Calculated properties

[r2SCAN] O6 Pb2 Ti1 Zr1 (#160), vanadium replacing zirconium: V site-projected magnetic moment inside the PAW augmentation sphere, defect charge -2 = 2.31 Bohr magnetons